| Formula | Space group | Case | Method | Result |
|---|---|---|---|---|
| C₄HF₃N₂O | P2₁/c | - | r2SCAN+rVV10 | electron mass (along b) 1.4 m_e |
| MnAgZn6 | P4/mmm | - | r²SCAN | states at the Fermi level per eV per atom of its element (Mn 3d) 0.68; states at the Fermi level per eV per atom of its element (Ag 4d) 0.037; states at the Fermi level per eV per atom of its element (Zn 3d) 0.006 |
| RhBrCl₂ | C2/m | - | r2SCAN+rVV10 | electron mass within layers 2.6 m_e; electron density of states mass 3.2 m_e; effective density of conduction states at 300 K 1.5e+20 per cm³; distance to the next conduction band 0.00 eV; hole mass 1.7 m_e; hole mass within layers 1.5 m_e |
| LaAg3Al | I4mm | - | r²SCAN | reflectance (450 nm) 55 %; reflectance (550 nm) 64 %; reflectance (633 nm) 67 %; reflectance (650 nm) 66 % |
| Hf₂Rh₂In | P4/mbm | - | r²SCAN | absorption of a small sphere in water (400 to 700 nm) 14 μm²/μm³; absorption of a small sphere in water (700 to 1350 nm) 5.4 μm²/μm³ |
| YCo₂Al₁₀ | Cmcm | - | r²SCAN | field gradient Vzz (Y) 1.36 ×10²¹ V/m²; field gradient's asymmetry (Y) 0.09; field gradient Vzz (Co) -0.49 ×10²¹ V/m²; field gradient's asymmetry (Co) 0.95; quadrupole coupling size (Co) 5.01 MHz; highest NQR line (Co) 0.969 MHz |
| Mg₆Ag₁₀Ga | P3̄1m | - | r²SCAN | absorption of a small sphere in water (400 to 700 nm) 15 μm²/μm³; absorption of a small sphere in water (700 to 1350 nm) 2.0 μm²/μm³ |
| CuSnP₂ | I4̄2d | - | r²SCAN | interband ε2 (0.5 eV) 14; interband ε2 (0.75 eV) 23; interband ε2 (1 eV) 13; interband ε2 (1.25 eV) 8.2; interband ε2 (1.5 eV) 4.9; interband ε2 (2 eV) 2.5 |
| Ba₂NiFe₁₀Sn₂O₂₂ | P3̄m1 | - | HSE | sizes of the largest moments within atomic spheres (Fe) 4.00 μB; sizes of the largest moments within atomic spheres (Ni) 1.66 μB; sizes of the largest moments within atomic spheres (O) 0.24 μB |
| Sr₂YBiO₆ | Pn3̄ | - | r²SCAN | mean Bader basin volume (Sr) 17.5 Å³; mean Bader basin volume (Y) 11.9 Å³; mean Bader basin volume (Bi) 12.1 Å³; mean Bader basin volume (O) 15.2 Å³ |
| RbDyCdBr₆ | P3̄1c | - | r2SCAN+rVV10 shifted to the HSE06 gap | refractive index at 589 nm (across c) 1.83; refractive index at 589 nm (along c) 1.81 |
| CaMgAu₄Sn₂ | R3̄m | recoil-free γ-ray resonance absorption by tin-119 | r²SCAN | isomer shift against CaSnO3 or SnO2 (Sn) 2.14 mm/s; quadrupole splitting (Sn) -0.59 mm/s; field gradient Vzz (Sn) 7.16 ×10²¹ V/m²; field gradient's asymmetry (Sn) 0.00 |